## hafnium(IV) nitride (Hf₃N₄) [R-3m]
LDA results
energy difference ΔE with respect to the I-43d phase: 60.75 meV/atom